Calculated properties

| Crystal | Symmetry | System | Functional | Remark | Core-level O 1s binding-energy shift (relative to the same site in the perfect crystal) [eV] | Core-level O 1s binding-energy shift (relative to the mean over O's sites in the perfect crystal) [eV] |
|---|---|---|---|---|---|---|
| InGaZnO4 (indium gallium zinc oxide) | P2/m, No. 10 | Zr substitutional on Ga (ZrGa), Ga and Zn ordered in rows, charge +1, atom: O with 1 Ga at 1.89 Å, 2 Zn at 2.03 to 2.04 Å and 1 Zr at 2.21 Å, 2.2 Å from the defect | HSE06 ΔSCF on r²SCAN geometries | such values missed their lab check | 0.79 | 0.86 |